First-principles data

Compound; Symmetry; System; Functional; Remark; Principal ¹⁷O hyperfine value (smallest in size) [MHz]; Principal ¹⁷O hyperfine value (middle in size) [MHz]; Principal ¹⁷O hyperfine value (largest in size) [MHz]; Core-polarization part of the isotropic ¹⁷O hyperfine coupling [MHz]
alpha-quartz SiO2; P3_221; Y replacing Si, charge 0, spin 1/2, about C1 symmetry, nucleus: O with 2 Si at 1.60 to 1.61 Å, 2.6 Å from the atom with the most spin; HSE06 hybrid DFT; -; 6.50; 6.54; -19.9; 7.09
monoclinic HfO2; P21/c; interstitial H next to interstitial H, charge -1, spin 1/2, about Ci symmetry, nucleus: O with 4 Hf at 2.10 to 2.26 Å and 1 H at 2.37 Å, 2.37 Å from the atom with the most spin, mean of 2 alike; HSE06 hybrid DFT; this charge is never the stable one; -8.83; -9.03; -19.5; 2.29
InGaZnO4; P2/m; P replacing O, Ga and Zn ordered in rows, charge 0, spin 1/2, on the O site with 2 Ga and 2 Zn at a mean 2.03 Å, about Cs symmetry, nucleus: O with 1 Ga at 1.90 Å and 3 In at 2.18 to 2.24 Å, 3.09 Å from the atom with the most spin, mean of 2 alike; HSE06 hybrid DFT; this charge is never the stable one; -8.46; -8.70; -19.3; 2.67
sapphire (Al2O3); -; vacancy on the O sublattice, charge +1, spin 1/2, about C2 symmetry, nucleus: O with 4 Al at 1.86 to 2.00 Å, 1.93 Å from the atom with the most spin, mean of 2 alike; HSE06 hybrid DFT; -; -11.1; -11.2; -22.9; 2.84